Computed values

GGA-PBEsol predicts that the (111) surface of vacancy-ordered double perovskite Rb2WCl6 (Fm-3m) (5.7 Å film) has a surface energy of 0.08 J/m2. MACE-MPA-0 (machine-learned potential) gives the (110) facet of AgCoAl (No. 107) (6.1 Å thin film) a surface energy of 1.43 J/m2. r²SCAN+D3(BJ)-ATM gives the (010) surface of NbVO5 (Cm) (7.4 Å film) a surface energy of 0.61 J/m2. PBE+D3(BJ) predicts that the (11-20) facet of CuPt-ordered GaP0.5As0.5 (6.0 Å thin film) (remark: doubtful: it includes the strain energy of another functional's geometry) has a surface energy of 0.92 J/m2.